Computed values

Q: What does r²SCAN+U give for MgW2O6 (Pmn21)?
A: The calculated density is 7.78 g/cm³ and the E_hull (compound itself excluded from the hull) is 133 meV atom⁻¹.

Task: estimate the DFT (r2SCAN) result for a (10-10) slab of SnNi5Pr (P63/mmc).
Answer: surface energy per unit area 1.52 J m⁻²

Q: What does r²SCAN+rVV10 give for In3LaI6 (P21/c)?
A: The cell volume per atom is 42.4 Å^3/atom.

Q: What does HSE06+D3 give for Ni3Th3Sb4 (I-43d)?
A: The formation enthalpy is -1.20 eV atom⁻¹.